Calculations on HfTa3Si2 [Fmm2] with DFT-r2SCAN yield an intrinsic coherence length ξ0 from r²SCAN of 752 nm, an intrinsic London penetration depth calculated with r²SCAN of 61 nm, an electron–phonon coupling constant times mean square phonon energy in r2SCAN of 170 meV² and an ω_log of 15.9 meV.

With r2SCANh, we obtain for Sr2CaWO6 [Pmmn] a formation energy of -2.98 eV atom⁻¹.

Calculations on CrFeSi2 [P21] with DFT-r2SCAN (remark: the magnetic order is undecided) yield a largest atomic magnetic moment of 1.50 Bohr magnetons, a magnetization of 0.00 T, an absolute value of the spin polarization at EF of 0.00 % and a ferromagnetic stabilization energy relative to the lowest competing magnetic order of -1 meV per magnetic atom.

Calculations on the (112) surface of Mn2Fe3Al3 [Immm] with DFT-r2SCAN yield a surface formation energy of 1.95 J/m2.